We ran DD-PBE0 on interstitial hydrogen in amorphous indium gallium oxide (In:Ga = 1:1) (Fermi level at the conduction band minimum, against ½H2) (remark: a learned potential made the glass; not checked against measurements; some of its traps are shallow in r2SCAN, and may ionise in a larger cell) and found that its standard deviation of the formation energy over sites, charge state -1 is 0.40 eV.
We ran HISS on oxygen interstitial defect in amorphous In-Ga-Zn oxide of metal composition In:Ga:Zn = 2:1:2 (Fermi level at the conduction band minimum, against ½O2) (remark: a learned potential made the glass; not checked against measurements, and a related check on crystals missed) and found that its standard deviation of the formation energy over sites, charge state 0 is 0.26 eV and its standard deviation of the formation energy over sites, charge state -2 is 0.39 eV.
When oxygen vacancy in amorphous mixed In–Zn oxide, metal ratio In:Zn = 1:3 (Fermi level at the conduction band minimum, against ½O2) is calculated with HSE06 (remark: a learned potential made the glass; not checked against measurements), the standard deviation of the formation energy over sites, charge state +2 is 0.63 eV.
We ran DD-PBE0 on N on O's site in amorphous In-Ga-Zn oxide (In:Ga:Zn = 2:3:1) (Fermi level at the conduction band minimum, against ½N2 and ½O2) (remark: a learned potential made the glass; not checked against measurements, and a related check on crystals missed; a single hole may be bound too weakly) and found that its standard deviation of the formation energy over sites, charge state 0 is 0.18 eV.
When hydrogen interstitial defect in amorphous In-Ga-Zn oxide of metal composition In:Ga:Zn = 10:1:1 (Fermi level at the conduction band minimum, against ½H2) is calculated with HISS (remark: a learned potential made the glass; not checked against measurements), the standard deviation of the formation energy over sites, charge state +1 is 0.33 eV and the SD over sites of the formation energy E_f in the -1 charge state (non-hydride configurations excluded at -1) is 0.47 eV.
When interstitial H in amorphous InGaZnO4 (cooled at 270 K/ps) (Fermi level at the conduction band minimum, against ½H2) is calculated with HSE06 (remark: a learned potential made the glass; not checked against measurements; some of its traps are shallow in r2SCAN, and may ionise in a larger cell), the standard deviation of the formation energy over sites, charge state -1 is 0.45 eV.
We ran HISS on interstitial H in amorphous In-Ga-Zn oxide (In:Ga:Zn = 5:1:3) (Fermi level at the conduction band minimum, against ½H2) (remark: a learned potential made the glass; not checked against measurements) and found that its standard deviation of the formation energy over sites, charge state +1 is 0.28 eV and its SD over sites of the formation energy E_f in the -1 charge state (non-hydride configurations excluded at -1) is 0.25 eV.
We ran HISS on chlorine interstitial defect in amorphous In-Ga-Zn oxide of metal composition In:Ga:Zn = 5:1:6 (Fermi level at the conduction band minimum, against ½Cl2) (remark: a learned potential made the glass; not checked against measurements) and found that its standard deviation of the formation energy over sites, charge state -1 is 0.41 eV.
When oxygen vacancy in amorphous mixed In–Zn oxide, metal ratio In:Zn = 5:1 (Fermi level at the conduction band minimum, against ½O2) is calculated with DD-PBE0 (remark: a learned potential made the glass; not checked against measurements), the standard deviation of the formation energy over sites, charge state +2 is 0.67 eV.
We ran r2SCAN on interstitial hydrogen in amorphous gallium zinc oxide (Ga:Zn = 1:1) (Fermi level at the conduction band minimum, against ½H2) (remark: a learned potential made the glass; not checked against measurements; some of its traps are shallow in r2SCAN, and may ionise in a larger cell) and found that its standard deviation of the formation energy over sites, charge state -1 is 0.29 eV.
When interstitial F in amorphous In-Ga-Zn oxide (In:Ga:Zn = 1:3:6) (Fermi level at the conduction band minimum, against ½F2) is calculated with r2SCAN (remark: a learned potential made the glass; not checked against measurements), the standard deviation of the formation energy over sites, charge state -1 is 0.30 eV.
We ran HSE06 (relaxed in HSE06) on interstitial hydrogen in amorphous gallium zinc oxide (Ga:Zn = 1:5) (Fermi level at the conduction band minimum, against ½H2) (remark: a learned potential made the glass; not checked against measurements) and found that its standard deviation of the formation energy over sites, charge state +1 is 0.27 eV and its SD over sites of the formation energy E_f in the -1 charge state (non-hydride configurations excluded at -1) is 0.31 eV.